Simulation summary

LAK on r2SCAN geometries run on amorphous InGaZnO4, O atom (bonded to 2 In and 1 Ga; 3.48 Å from the defect) at an O vacancy holding one H (charge +1; as H on metal; the missing O was bonded to 3 In and 1 Zn; nearest metals Zn at 1.9 Å, In at 2.0 Å, In at 2.4 Å, In at 2.4 Å and Ga at 3.5 Å) (remark: such values missed their lab check; a learned potential made the glass) finished: ¹⁷O quadrupolar coupling constant C_Q = 5.70 MHz
r2SCAN run on monoclinic HZO [Pc, #7], Ca at an interstitial site (Caᵢ), alloy with ordered site occupancies, in the most stable geometry found along its diffusion pathway (remark: depends on the cell's size; a rival form or path lies close; not checked against measurements) finished: lowest principal value of the elastic dipole tensor for q = +2, EF = E_VBM (positive = expansive) = 23.5 eV, elastic dipole P_mid (intermediate eigenvalue, positive for outward expansion of the crystal), charge +2, EF = VBM = 27.0 eV, maximum principal elastic dipole, charge +2, EF − E_VBM = 0 (positive for expansion) = 30.4 eV